Calculated properties

formula  space group  case  functional  result
W2Nb3  Fmmm  -1% biaxial strain in the (001) plane  DFT (PBEsol)  a-axis lattice constant 3.172 Å; unit-cell parameter b 4.485 Å; unit-cell parameter c 23.21 Å; crystallographic density D_x 13.00 g/cm^3; mean nearest-neighbour (NN) spacing 2.728 Å; shortest bond length from W to its first coordination sphere 2.701 Å
Ag2Al3  P-3m1, No. 164  -  PET-OMat-S (machine-learned potential)  atomic volume 18.3 A^3/atom
SnZnO2  P4mm  -  vdW-DF-cx  electron effective mass 0.51 mₑ
Ga2Al2SbAs3  Amm2, No. 38  -  BLYP+D3(BJ)  atomic volume 24.5 A^3/atom